At the r²SCAN level, P_N (site 2 of 6) in ScGaAl4N6 [P3m1, #156] (1 out of 24) shows a ΔE_sub of 4.30 eV.